Calculated properties

HSE06 on r2SCAN geometries run on amorphous InGaZnO4 with a low mass density of 4.75 g cm⁻³, O atom (bonded to 1 In and 2 Ga; 2.99 Å from the defect) at interstitial H (charge -1; as H on metal; nearest metals In at 1.9 Å, In at 1.9 Å, Ga at 3.2 Å, Ga at 3.2 Å and Zn at 3.3 Å) (remark: such values missed their lab check; a learned potential made the glass; usually not the lowest form at this charge; includes a lasting rearrangement of the glass) finished: nuclear quadrupole coupling constant C_Q of ¹⁷O = 5.45 MHz